Task: estimate the PBEsol+DMFT result for a (110) surface slab of dimanganese arsenide (~8 Å thick).
Answer: long-time d-shell moment in the paramagnet (maximum over sites) 3.160 μB and largest unscreened (instantaneous) d-shell local moment 3.415 μB

Q: What does r²SCAN give for the (100) surface of Pb5STe4 [C2/m] (12.9 Å film)?
A: The electron affinity (EA) is 3.91 eV.

Task: estimate the r²SCAN result for Pd substituting for Co (PdCo) (site 3 of 3) in Co4Mn3Pt [P-4m2, #115] (substituted fraction x = 1/16) (remark: doubtful).
Answer: largest local magnetic moment (spin contribution) 3.934 μB

Task: estimate the PET-MAD-S 1.6 (machine-learned potential) result for ordered SnS0.2Se0.8 [C2/m, #12].
Answer: mean atomic volume 26.9 Å3/atom